At the rev-vdW-DF2 level, the bond scission of adsorbed CH2CHCCH that gives CHCHCCH* and H* on ruthenium (10-11) (remark: this method missed its lab check) shows an E_a from the adsorbed reactant of 0.29 eV and a saddle-point energy with respect to the gaseous reactant of -3.95 eV.
At the rev-vdW-DF2 level, HCOOH(a) → COOH(a) + H(a) on the Mo(110) surface with a preadsorbed chlorine density of 5.3 atoms/nm² (1.12 nm² cell) (remark: this method missed its lab check on clean surfaces' barriers; the layer rearranges into a higher form than its reference, and a lower one may exist; the barrier may be too high, as the path starts above the reactants' lowest state) shows an E_a from the adsorbed reactant of 0.33 eV.